Task: estimate the PBEsol on HSE06 geometries result for the F_{O}-Sc_{Hf} associate in ordered Hf0.5Zr0.5O2 (Pc, monoclinic) (polar orthorhombic phase, Hf and Zr in alternate (001) planes, charge +1, spin 1/2, on the O site with 2 Hf and 1 Zr at a mean 2.11 Å, about C1 symmetry, nucleus: Zr with 7 O at 2.09 to 2.24 Å, 2.16 Å from the atom with the most spin) (remark: a lower, rearranged state exists).
Answer: quadrupole interaction constant eQV_zz/h for zirconium-91 11.2 MHz and Voronoi atomic spin population ρ -0.011 electrons